Crystal, System, Functional, Remark, C_Q(¹⁷O) [MHz], Asymmetry parameter of the nuclear quadrupole interaction
underdense amorphous InGaZnO4 of density 5.53 g/cm³, "O atom (bonded to 1 In, 2 Ga and 1 Zn; 3.11 Å from the defect) at interstitial H (charge -1; as H on metal; nearest metals Zn at 1.7 Å, Zn at 1.9 Å, Zn at 2.1 Å, Ga at 2.7 Å and Zn at 2.7 Å)", DFT (r2SCAN), such values missed their lab check; a learned potential made the glass; usually not the lowest form at this charge, -1.95, 0.05